{"formula": "Ti_Ni substitutional defect at the Σ9 (221)[1-10] symmetric tilt GB in NiAl (CsCl type)", "case": "areal solute density 1/0.74 nm⁻²", "xc": "RPBE", "remark": "not checked against measurements", "ΔE_seg for the lowest-energy segregation site, bulk NiAl substitutional reference (negative = attractive) [eV]": -1.09}